compound & space group & theory & calculated minimum direct band gap [eV] \\
\hline
calcite-type ferric borate & R-3c & r2SCAN+rVV10 & 1.78 \\